When F migration by the interstitial mechanism in BeO (wurtzite, charge +1) is calculated with RPA+ on r2SCAN's orbitals (remark: At the highest saddle the closed shell isn't the lowest electronic state; this method missed its lab check), the migration energy E_m for 3D transport is 2.56 eV.
When the V_B-H_i complex in BN (F-43m) is calculated with HSE, the defect magnetic moment μ in the q = +1 state is 1 μ_B, the defect magnetic moment μ in the q = 0 state is 2 μ_B, the defect magnetic moment μ in the q = -1 state is 1 μ_B and the defect magnetic moment μ in the q = -2 state is 0 μ_B.
When the ZnV3O8(1-10) surface (P1) (O-terminated, with O and V beneath, from the bulk band edges) is calculated with r²SCAN, the CBM depth below vacuum is 5.79 eV.
We ran r²SCAN on the double perovskite Sr2CaTeO6(10-1) surface (O-terminated, with O beneath, from the bulk band edges) and found that its CBM depth below vacuum is 1.99 eV.